Within DFT-r2SCAN, Pt7Ag [Fm-3m] is found to have a bulk elastic modulus of 249 GPa. Tl2Zn(SeO4)2·6H2O [No. 14] was studied in DFT-r2SCAN, where its bulk elastic modulus equals 27 GPa. La2NiIr3Ga4 [No. 115] was studied in DFT-r2SCAN, where its bulk elastic modulus equals 135 GPa. Sr2CrVO6 [No. 225] was studied in r2SCAN+U, where its bulk elastic modulus equals 185 GPa. Within DFT-r2SCAN, Ru2Zn6Ga [No. 12] is found to have a bulk elastic modulus of 137 GPa. Within DFT-r2SCAN, Ba3Sr3Ag4 [No. 38] is found to have a bulk elastic modulus of 22 GPa. Fe3NiP4 [No. 6] was studied in DFT-r2SCAN, where its bulk elastic modulus equals 162 GPa. NH4Ti(C2O4)2·2H2O [No. 181] was studied in r2SCAN+U+rVV10, where its bulk elastic modulus equals 49 GPa. YScPd4Ga2 [No. 187] was studied in DFT-r2SCAN, where its bulk elastic modulus equals 123 GPa. CaScAgAu [No. 99] was studied in DFT-r2SCAN, where its bulk elastic modulus equals 66 GPa. Within r2SCAN+rVV10, C18H18Bi2Br6S4 [No. 2] is found to have a bulk elastic modulus of 12 GPa. BaIn8 [No. 139] was studied in DFT-r2SCAN, where its bulk elastic modulus equals 34 GPa.